| formula | method | remark | V_Ag formation energy [eV] | self-interstitial formation energy E_f^SIA of Ag [eV] |
|---|---|---|---|---|
| Ag self-diffusion along the Σ5 (210)[001] symmetric tilt grain boundary in fcc Ag | DFT-PBEsol | the same calculation in r2SCAN missed its lab check | 0.23 | 0.33 |